First-principles data

rev-vdW-DF2 run on trigonal Rb2KRhCl6 (#164) finished: lowest optical phonon frequency at Γ (imaginary shown as negative) = 42.42 1/cm
PET-OMAD-S (machine-learned potential) run on CsRbPdSe2 (Imm2) finished: lowest optical phonon frequency at Γ (imaginary shown as negative) = 49.92 1/cm
PET-OMat-S (machine-learned potential) run on tetragonal CoPt2Ni (#139) finished: lowest optical phonon frequency at Γ (imaginary shown as negative) = 98.66 1/cm
PET-OMat-S (machine-learned potential) run on hexagonal CsLuTe2 (#194) finished: lowest optical phonon frequency at Γ (imaginary shown as negative) = 23.50 1/cm
PBEsol run on trigonal Mg6Ir2Ag (#164) finished: lowest optical phonon frequency at Γ (imaginary shown as negative) = 55.20 1/cm
PBEsol run on rhombohedral YSc2N (#166) finished: lowest optical phonon frequency at Γ (imaginary shown as negative) = 49.25 1/cm
PET-OMat-S (machine-learned potential) run on orthorhombic La6ZnIn5 (#65) finished: lowest optical phonon frequency at Γ (imaginary shown as negative) = 14.50 1/cm
Stillinger-Weber (force field) run on CdHg2Zn2Te5 (I-4m2) finished: lowest optical phonon frequency at Γ (imaginary shown as negative) = 32.59 1/cm
PBEsol run on BaCuSbTe3 (P21/m) finished: lowest optical phonon frequency at Γ (imaginary shown as negative) = 28.92 1/cm
PBEsol run on trigonal SrRh2O6 (#162) (remark: doubtful) finished: lowest optical phonon frequency at Γ (imaginary shown as negative) = 115.1 1/cm
PET-OMat-S (machine-learned potential) run on orthorhombic CaNi2O5 (#59) finished: lowest optical phonon frequency at Γ (imaginary shown as negative) = 79.15 1/cm
SevenNet-0 (machine-learned potential) run on CoCu2Al4 (R-3m) finished: lowest optical phonon frequency at Γ (imaginary shown as negative) = 63.82 1/cm
PBEsol run on triclinic CsInBr3 (#2) finished: lowest optical phonon frequency at Γ (imaginary shown as negative) = 24.49 1/cm
PET-OMAD-S (machine-learned potential) run on tetragonal ordered W0.5Mo0.5Pt2 (#123) finished: lowest optical phonon frequency at Γ (imaginary shown as negative) = 49.02 1/cm
PBEsol run on rhombohedral Rb2K2BeAs2 (#166) finished: lowest optical phonon frequency at Γ (imaginary shown as negative) = 33.71 1/cm
MEAM (force field) run on tetragonal CrCo4 (#87) finished: lowest optical phonon frequency at Γ (imaginary shown as negative) = 165.4 1/cm
PET-OMat-S (machine-learned potential) run on TiCoAl (P-62m) finished: lowest optical phonon frequency at Γ (imaginary shown as negative) = 133.9 1/cm
PBEsol run on tetragonal V2CrCo (#123) finished: lowest optical phonon frequency at Γ (imaginary shown as negative) = 170.3 1/cm
PET-OMAD-S (machine-learned potential) run on hexagonal V4InC2Sb (#187) finished: lowest optical phonon frequency at Γ (imaginary shown as negative) = 74.01 1/cm
PBEsol run on Sc3Zn2Ga (P-3m1) finished: lowest optical phonon frequency at Γ (imaginary shown as negative) = 100.9 1/cm
PBEsol run on Ti3AuAl2 (P4/mmm) finished: lowest optical phonon frequency at Γ (imaginary shown as negative) = 90.79 1/cm
PET-MAD-S 1.6 (machine-learned potential) run on BaAg4As2 (P42/mnm) finished: lowest optical phonon frequency at Γ (imaginary shown as negative) = 52.22 1/cm
SevenNet-l3i5 (machine-learned potential) run on tetragonal MnFe5Ni4 (#99) finished: lowest optical phonon frequency at Γ (imaginary shown as negative) = 66.99 1/cm
MACE-MPA-0 (machine-learned potential) run on Hf2Co3Si4 (P21/c) finished: lowest optical phonon frequency at Γ (imaginary shown as negative) = 90.72 1/cm